| compound | symmetry | system | method | remark | surface formation energy [J/m²] |
|---|---|---|---|---|---|
| LiCrSSe | R3m | (11-20) surface, 3.6 Å film | DFT (PBE) | - | 0.49 |
| In5GaAs6 | Cm | (010) surface, 19.4 Å film | DFT (PBE) | - | 0.46 |
| (001) NaSi2 surface | P4132 | 8.0 Å thin film | PET-OMat-S+D3(BJ) (machine-learned potential) | - | 0.63 |
| Sn3C2Ge | P3m1 | (11-20) surface, 3.7 Å film | DFT-LDA | doubtful: it includes the strain energy of another functional's geometry | 0.82 |
| MnCoSn | P63/mmc | (11-20) surface, 8.6 Å film | SevenNet-0 (machine-learned potential) | - | 0.98 |
| CaBe2Ge2 | P4/nmm | (100) surface, 7.9 Å film | RPBE+D3 | doubtful: it includes the strain energy of another functional's geometry | 1.10 |
| (0001) β-Ge3N4 surface | P63/m | 6.2 Å thin film | PBE+D3 | doubtful: it includes the strain energy of another functional's geometry | 2.00 |
| (010) ordered Mg0.5Zn0.5O surface | Pmc21 | 5.6 Å thin film | DFT (PBEsol) | - | 1.25 |
| Fe3NiB2 | Fmm2 | (110) surface, 5.3 Å film | MACE-MPA-0 (machine-learned potential) | - | 2.65 |
| (10-11) SnIn3Au2 surface | R-3m | 8.0 Å thin film | DFT (PBEsol) | - | 0.71 |
| InGaSb2 | Cm | (010) surface, 11.4 Å film | PET-OMat-S (machine-learned potential) | - | 0.20 |
| (010) AlGaInAs3 surface | Imm2 | 4.2 Å thin film | DFT (PBEsol) | doubtful: it includes the strain energy of another functional's geometry | 0.55 |